First-principles data

I4/mmm HfH2(101) on P-3m1 CaMg2As2(0001) by r2SCAN+rVV10 (remark: this method failed a lab check: work of separation) → work per unit area to separate the interface into two free surfaces 1.03 J m-2
Pm-3n Mo3Ga(100) on Cmcm Ca3VN3(100) by r2SCAN+rVV10 (remark: this method failed a lab check: work of separation) → work per unit area to separate the interface into two free surfaces 1.84 J m-2
film of Ti₃Ge(100) (I4̄) on MoSi₂(001) (I4/mmm) by r2SCAN+rVV10 → work per unit area to separate the interface into two free surfaces 3.77 J m-2, smallest cross-interface atomic separation 2.37 angstrom, contact potential difference Φ(Ti₃Ge) − Φ(MoSi₂) -0.70 eV
Pm-3m SrMg(110) on P4mm PbTiO3(100) by r2SCAN+rVV10 (remark: this method failed a lab check: work of separation) → work per unit area to separate the interface into two free surfaces 1.92 J m-2